Q: What does PBEsol give for AuCuSn2 [P3m1] (+2% uniaxial strain along [0001]) (remark: doubtful)?
A: The energy relative to the unstrained cell is 3.583 meV/atom and the uniaxial stress, positive in tension is 2.740 GPa.